Calculated properties

| crystal | space group | functional | result |
|---|---|---|---|
| Hg3S2C2N2 | C2/m, No. 12 | DFT-r2SCAN | clamped-ion dielectric permittivity ε(∞) 6.22 |
| LiAuTe | F-43m | r2SCAN+rVV10 | net magnetic moment μ 0.00 μB/atom |
| Bi4Pt3La3 | I-43d, No. 220 | r2SCAN+rVV10 | mass density 11.60 g cm⁻³; E_compound − E_competing phases 7 meV atom⁻¹; cohesion energy 5.15 eV per atom; DOS at the Fermi level 0.76 per eV per atom |
| Zn3LaN3 | P6_3/m, No. 176 | a calculation of effective masses (r2SCAN on HSE06's structure, without spin-orbit coupling) | avg. mh* 0.47 m₀; electron density-of-states effective mass 0.33 m₀; effective electron mass mn* in the direction of lowest mass 0.29 m₀; electron effective mass in the heaviest direction 0.39 m₀; splitting between the lowest and next conduction bands at the conduction band minimum 0.63 eV; DOS effective mass md* for holes 0.64 m₀ |